DFT results

[rev-vdW-DF2] Sn2SiGe3 (P3m1), Ga substituting for Sn (next to 3 Ge and 1 Si), 1 in 8: density of electronic states g(E) within roughly 0.4 eV on either side of the Fermi level = 0.151 states/eV per atom
[DFT (LDA)] Pt4SSe3Te4 (P3m1): density of electronic states g(E) within roughly 0.4 eV on either side of the Fermi level = 0.354 states/eV per atom
[LAK] TaV2Mn3Sn2 (Amm2) (remark: doubtful): density of electronic states g(E) within roughly 0.4 eV on either side of the Fermi level = 0.715 states/eV per atom, spin polarization around the Fermi energy = -7.57 %, largest on-site spin moment = 3.175 μ_B
[LAK] Lu2Zn17 (R-3m): density of electronic states g(E) within roughly 0.4 eV on either side of the Fermi level = 0.212 states/eV per atom